[DFT-PBE] C1 Ge2 Si7 (space group Cm): density = 3.165 g/cm3, average nearest-neighbour interatomic distance = 2.201 Å, lattice parameter a = 19.55 Å, lattice constant b = 3.734 Å, c lattice constant = 5.281 Å, β (conventional cell) = 105.6 deg
[DFT-PBE] Ge2 O6 Zr1 (space group C222): density = 3.082 g/cm3, average nearest-neighbour interatomic distance = 1.787 Å, lattice parameter a = 5.513 Å, lattice constant b = 10.31 Å, c lattice constant = 6.300 Å, Ge–neighbour distance averaged over the 4 closest atoms = 1.770 Å
[DFT-PBE] LiCuTi4S8 (space group F-43m): density = 3.363 g/cm3, average nearest-neighbour interatomic distance = 2.336 Å, lattice parameter a = 10.08 Å, Li–neighbour distance averaged over the 4 closest atoms = 2.312 Å, Cu–neighbour distance averaged over the 4 closest atoms = 2.271 Å
[DFT-PBEsol] Br3 Cl3 Cs2 Pb1 Sn1 (space group Cmmm): density = 4.221 g/cm3, average nearest-neighbour interatomic distance = 3.046 Å, lattice parameter a = 11.09 Å, lattice constant b = 11.66 Å, c lattice constant = 5.709 Å, Br–neighbour distance averaged over the 2 closest atoms = 2.895 Å
[DFT-PBE] Br3 Cl1 O4 Y4 (space group I4mm): density = 4.295 g/cm3, average nearest-neighbour interatomic distance = 2.543 Å, lattice parameter a = 5.426 Å, c lattice constant = 18.25 Å, Cl–neighbour distance averaged over the 18 closest atoms = 3.767 Å, Br–neighbour distance averaged over the 18 closest atoms = 3.819 Å
[PBE+D3(BJ)] NbSeSBr2 (space group Cm): density = 4.936 g/cm3, average nearest-neighbour interatomic distance = 2.459 Å, lattice parameter a = 6.563 Å, lattice constant b = 11.52 Å, c lattice constant = 6.908 Å, β (conventional cell) = 110.4 deg
[DFT (LDA)] Al1 In1 O6 Sc2 (space group R3): density = 5.111 g/cm3, average nearest-neighbour interatomic distance = 1.956 Å, lattice parameter a = 5.162 Å, c lattice constant = 13.84 Å, Sc–neighbour distance averaged over the 6 closest atoms = 2.094 Å
[DFT-PBE] Mg3 O8 Sn2 Zn1 (space group R-3m): density = 5.090 g/cm3, average nearest-neighbour interatomic distance = 2.027 Å, lattice parameter a = 6.159 Å, c lattice constant = 15.01 Å, Zn–neighbour distance averaged over the 6 closest atoms = 2.129 Å, Mg–neighbour distance averaged over the 6 closest atoms = 2.106 Å
[DFT-PBE] Ga2 In1 N4 Sc1 (space group Pmmm): density = 6.570 g/cm3, average nearest-neighbour interatomic distance = 2.216 Å, lattice parameter a = 3.173 Å, lattice constant b = 4.489 Å, c lattice constant = 6.304 Å, Ga–neighbour distance averaged over the 6 closest atoms = 2.239 Å
[DFT-r2SCAN] ordered Mg0.75Zn0.25F2 (space group Immm): density = 3.644 g/cm3, average nearest-neighbour interatomic distance = 1.988 Å, lattice parameter a = 6.134 Å, lattice constant b = 6.561 Å, c lattice constant = 6.574 Å, Mg–neighbour distance averaged over the 6 closest atoms = 1.992 Å
[DFT-PBEsol] Hf1 N4 Si2 (space group R3m): density = 6.854 g/cm3, average nearest-neighbour interatomic distance = 1.867 Å, lattice parameter a = 5.746 Å, c lattice constant = 14.78 Å, Si–neighbour distance averaged over the 3 closest atoms = 1.844 Å
[DFT-PBEsol] Mg2 Se3 Te1 Zn2 (space group R3m): density = 4.388 g/cm3, average nearest-neighbour interatomic distance = 2.518 Å, lattice parameter a = 4.157 Å, c lattice constant = 41.27 Å, Se–neighbour distance averaged over the 4 closest atoms = 2.525 Å, Te–neighbour distance averaged over the 4 closest atoms = 2.670 Å
[DFT-PBEsol] As1 Br3 Ca2 P2 Si2 (space group Cm): density = 3.317 g/cm3, average nearest-neighbour interatomic distance = 2.484 Å, lattice parameter a = 18.09 Å, lattice constant b = 4.029 Å, c lattice constant = 7.086 Å, β (conventional cell) = 96.23 deg
[DFT-PBEsol] Cs1 K1 Pt4 Se6 (space group R3m): density = 7.395 g/cm3, average nearest-neighbour interatomic distance = 2.611 Å, lattice parameter a = 7.422 Å, Cs–neighbour distance averaged over the 19 closest atoms = 3.993 Å, K–neighbour distance averaged over the 19 closest atoms = 3.975 Å
[DFT-PBEsol] Ge3 Ni4 Si1 Ti4 (space group P-43m): density = 6.451 g/cm3, average nearest-neighbour interatomic distance = 2.403 Å, lattice parameter a = 5.573 Å, Si–neighbour distance averaged over the 4 closest atoms = 2.382 Å, Ge–neighbour distance averaged over the 4 closest atoms = 2.424 Å
[PBE+D3(BJ)] P2 S2 Se1 (space group Cm): density = 3.509 g/cm3, average nearest-neighbour interatomic distance = 2.261 Å, lattice parameter a = 12.68 Å, lattice constant b = 3.440 Å, c lattice constant = 8.907 Å, β (conventional cell) = 92.13 deg